Q: What does HSE06 hybrid DFT give for Cd2SeI2 [Cmc21, no. 36]?
A: The calculated band gap is 2.46 eV.

Q: What does r2SCAN meta-GGA give for BaMoS3 [P321, no. 150]?
A: The calculated band gap is 0.32 eV.